Crystal	Space group	Case	Method	Remark	Formation energy ΔEf with the Fermi level at the center of the bandgap [eV]
CdSnP2 chalcopyrite	-	interstitial P (P_i), growth conditions giving the lowest defect formation energy	r2SCAN+rVV10 with HSE06 band edges	-	2.34
Bi2Se2S	Pnma, no. 62	vacant S site (Va_S), growth conditions giving the lowest defect formation energy	r2SCAN+rVV10 with HSE06 band edges	-	0.27
rock-salt BaTe	Fm-3m, no. 225	vacant Te site (Va_Te), growth conditions giving the lowest defect formation energy	r2SCAN+rVV10 with HSE06 band edges	further charges may be stable	-0.60
BaAg2GeSe4	I222, no. 23	interstitial H atom (H_i), growth conditions giving the lowest defect formation energy	r2SCAN+rVV10 with HSE06 band edges	-	1.40
Pb2O3	R-3, no. 148	Cl replacing O (Cl_O), at the chemical potentials of the host's decomposition phases	r2SCAN+rVV10 with HSE06 band edges	further charges may be stable	1.47
AgSO3F	P2_1, no. 4	Cd replacing Ag (Cd_Ag), 2a site (0.21, 0.53, 0.22), most favorable growth conditions for the defect	r2SCAN with HSE06 band edges	-	1.43
rock-salt AlN	-	Mg replacing Al (Mg_Al), growth conditions giving the lowest defect formation energy	r2SCAN with HSE06 band edges	-	-1.08
Li3AlN2	Ia-3, no. 206	Li antisite on the Al site (Li_Al), growth conditions giving the lowest defect formation energy	r2SCAN with HSE06 band edges	-	1.56
TaOI2	C2/m, no. 12	N replacing O (N_O), at the chemical potentials of the host's decomposition phases	r2SCAN+rVV10 with HSE06 band edges	-	2.40
Ruddlesden–Popper Ba3Zr2O7	-	Er replacing Ba (Er_Ba), 4e (0, 0, 0.19), under optimal growth conditions for forming this defect	r2SCAN with HSE06 band edges	-	0.14
Zn3SeS2	Cc, no. 9	S antisite on the Se site (S_Se), growth conditions giving the lowest defect formation energy	r2SCAN with HSE06 band edges	-	0.04
BiSiTe3	R-3, no. 148	interstitial H atom (H_i), growth conditions giving the lowest defect formation energy	r2SCAN+rVV10 with HSE06 band edges	-	1.49